First-principles data

Compound	Space group	System	Functional	Remark	Result
4H-SiC	P63mc	Y on Si's site, 4H polytype, charge 0, spin 1/2, on the quasi-cubic site of Si, about Cs symmetry, nucleus: C with 4 Si at 1.86 to 1.90 Å, 2.72 Å from the atom with the most spin, mean of 2 alike	r2SCAN on HSE06 geometries	in a test radical the isotropic part was over 25% off the all-electron value	A_iso(¹³C) 16.3 MHz; anisotropic ¹³C HFC A_aniso (A∥ = A_iso + 2A_aniso) 6.92 MHz
Al3Sc (scandium trialuminide)	-	(132) slab, L12 structure, unreconstructed, vicinal to (111), second lowest-energy edge termination in PBEsol at midway chemical potentials, whose least coordinated atom is Al with 6 neighbours, with 0.33 fewer Sc atoms per period than the crystal and its terraces would have	RPBE on rescaled PBEsol geometries	not checked against measurements	γ_surf (chemical potentials midway between the pure elements' limits) 1.42 J/m²
low-density a-InGaZnO4 (ρ = 4.75 g/cm³)	-	In atom (with a share of the trapped electrons; neighbours O at 2.12, 2.17, 2.20 and 2.57 Å; nearest metal Ga at 2.95 Å; 1.68 Å from the defect) at an O vacancy (charge 0; the missing O was bonded to 1 In, 1 Ga and 1 Zn; nearest metals In at 1.7 Å, Ga at 1.7 Å, Zn at 2.4 Å, Ga at 3.0 Å and Zn at 3.7 Å)	LAK ΔSCF on r2SCAN geometries	not checked against measurements; a learned potential made the glass	In 3d BE shift vs. mean In BE of the defect-free film 0.00 eV
diamond cubic silicon	Fd-3m, cubic	substitutional palladium atom paired with an interstitial hydrogen atom, charge -1, atom: Si with 3 Si at 2.32 to 2.35 Å and 1 Pd at 2.37 Å, 2.1 Å from the defect	HSE06 ΔSCF on r2SCAN geometries	such values missed their lab check; the ground state's spin is unsure; one k-point can split like atoms by about 0.3 eV; the frozen core may make Si's shifts 10 to 20% too large	ΔBE(Si 2p) vs. defect-free bulk -0.78 eV
amorphous SiO2 with 1.4 free OH per nm²	-	etch step (*O)3Si(OH) + HF(g) + HF(g) → (*O)2SiF(OH) + *OH + HF(g) (HF breaking the Si-O back bond, with a second HF as the proton's relay), at the Si that starts bonded to O at 1.62, O at 1.64, O at 1.64 and O at 1.66 Å, whose 1.66 Å bond breaks, 1.45 nm² cell	rev-vdW-DF2//r2SCAN+rVV10	not checked against measurements; one patch of a glass that a learned potential made; one site of one small amorphous model; the surface is metastable, as it has a lower form	pre-reaction coadsorption energy of the two molecules (negative values indicate binding) -1.25 eV; energy of reaction for the most favourable site examined, with reactants and products at infinite separation -1.98 eV
step in which adsorbed CH2C and adsorbed O react to give adsorbed CHC and adsorbed OH on Ru(0001)	-	-	harmonic transition-state theory on rev-vdW-DF2	this method missed its lab check on barriers	log10(kf/s⁻¹) at 200 °C, per site at unit coverages -4.9; log10(kf/s⁻¹) at 300 °C, per site at unit coverages -1.7; log10(kf/s⁻¹) at 400 °C, per site at unit coverages 0.5; log10 of the backward rate constant in site⁻¹ s⁻¹ at 300 °C and unit coverages 3.0
the gas-phase reaction La(OiPr)3 → La(OiPr)2 + OiPr	-	-	a collision-limit estimate on r2SCAN-D4//PBE0-D3(BJ)	not checked against measurements	log10(k∞,max/s⁻¹) at 200 °C -28.5; log10(k∞,max/s⁻¹) at 300 °C -20.1; log10(k∞,max/s⁻¹) at 400 °C -14.2
a-Si3N4 slab terminated by NH2 (4.3 nm⁻²) and NH (4.3 nm⁻²)	-	tetrakis(ethylmethylamido)hafnium adsorbed on a full inhibitor layer of acetylacetone (enol) (bound by Hacac + NH2* → C5H7O2* + NH3; 3.4 per nm²), less one molecule per cell,, in-plane cell area 1.16 nm²	transition-state theory on rev-vdW-DF2//r2SCAN+rVV10	not checked against measurements; crowded by its periodic images; one patch of a glass that a learned potential made; the slab has a lower form; with estimated vibrations	activation energy for molecular desorption from the Arrhenius equation at 250 °C 0.96 eV; decadic logarithm of the molecular desorption rate constant in s⁻¹ at 150 °C 10.5; decadic logarithm of the molecular desorption rate constant in s⁻¹ at 250 °C 12.7
SiO2/Si(001) stack compressed biaxially by 1.5%	-	Si atom (bonded to 4 Si at 2.32 to 2.34 Å; 2.8 Å from the defect's centre; 7.7 Å into the Si from the interface) at interstitial H (charge +1; 8.1 Å into the Si from the interface) in a stack	r2SCAN ΔSCF on HSE06 geometries	atoms' shifts narrowly missed their lab check; one small model of the interface; the frozen core made Si's shifts 12% too large in test molecules	Si 2p binding energy shift with respect to the same atom without the defect 0.37 eV
Cl⁻-induced Sn–O bond scission in the SnO2 model cluster Sn(OH)3-OSn(OH)3 in water	-	plus 3 explicit H2O, etchant conc. 1 M, route beginning with attachment of the incoming group to the metal	r2SCAN-D4/SMD//B3LYP-D4	this method missed its lab check; the metal has fewer neighbors than in many solids, so may react far more easily than its film; the metal may hold too few waters; ωB97M-V's barriers on metals are below measured ones; forms with a further bridge, which can be much lower, were left out	ΔG‡(25 °C, largest rise from reactants or any earlier minimum) 46.3 kJ mol⁻¹; common logarithm of the transition-state theory (TST) rate per bond per second in 1 molar etchant at 25 °C 4.7
amorphous In-Ga-O with In:Ga = 1:1	-	O atom (neighbours In at 2.04 Å (which has 3 O), In at 2.07 Å (5 O), In at 2.10 Å (6 O); 2.98 Å from the defect) at an O vacancy holding one H (charge 0; as H on metal; the missing O was bonded to 1 In and 2 Ga; nearest metals In at 1.6 Å, Ga at 2.0 Å, Ga at 2.7 Å, Ga at 3.5 Å and In at 3.7 Å)	HSE06 on r2SCAN geometries	a learned potential made the glass; this form is never the stable one in HSE06	atomic s spin population ρs in the PAW sphere 0.005 electrons; p-electron spin moment of the atom within its PAW sphere 0.061 electrons
the transition state of the gas-phase reaction Ti(N(CH3)2)4 + cyclo[CH2SiH2CH2SiH2] → Ti(CH2SiH2CH2SiH2N(CH3)2)(N(CH3)2)3	-	singlet path; second reactant: a molecular model of a carbosilane ring of two Si; surface modeled: a low-k organosilicate	ωB97X-D3(BJ)	another of the model's groups binds in the highest saddle, which may lie too low	modulus of the imaginary frequency ω‡ 155 cm⁻¹; Ti–Si bond length (additional bond between the reactants) 2.75 Å; Ti-Si MBO (additional reactant–reactant bond) 0.25; Ti–H bond length (additional bond between the reactants) 2.29 Å; Ti-H MBO (additional reactant–reactant bond) 0.15; q_Hirshfeld (first reactant fragment) 0.13 e